Simulation summary

atomic N adsorbed on α-cristobalite SiO2(101) with 2.4 OSiMe3 and 2.4 OH per nm², θ = 0.61 nm⁻²
functional: r2SCAN+rVV10
remark: one of several forms of this termination; at best metastable, as a reacted form is lower in r2SCAN+rVV10
shortest hydrogen bond (O-H···N, from the surface's H to the acceptor): 2.39 Å

GaN (P63mc), slip by 1/3[-12-10] on (10-10), between atomic planes 0.92 Å apart, between its closer planes
functional: PBEsol on r2SCAN geometries
remark: not checked against measurements
unstable stacking fault energy (relaxed only along the normal): 2998 mJ/m²

(0001)-oriented α-Al$_{2}$O$_{3}$ with a hydroxylated surface (15.3 bridging OH sites/nm²), loss peak (mostly the bend of OH bonded to two Al and Hf) in the infrared difference spectrum (after less before, reacting groups only, field normal to the surface, 20 cm-1 line width) of the step O-HfCl3* + H2O → O-HfCl2(OH)* + HCl (earlier: HfCl4 binds at O-H and loses Cl as HCl), 1.4 nm² supercell
functional: r2SCAN+rVV10
remark: such values missed their lab check in r2SCAN+rVV10; the product may have lower forms
harmonic wavenumber: 1104 cm-1

Al(CH$_{3}$)ClI on Al-terminated θ-CuAl$_{2}$(001)
functional: r2SCAN+rVV10//rev-vdW-DF2
remark: the same calculation in rev-vdW-DF2 missed its lab check
adsorption energy (negative if bound): -1.80 eV
formation energy (against Al(s), CH4(g), HCl(g), HI(g) and H2(g)): -3.23 eV